[PET-OMat-S (machine-learned potential)] RuPdGe2 (space group Pmn21): enthalpy of formation = -0.35 eV per atom
[CHGNet 0.3.0 (machine-learned potential)] Al2S3 (aluminium sulfide) (space group R-3) (remark: without LO-TO splitting): highest Γ-point phonon frequency = 425 cm⁻¹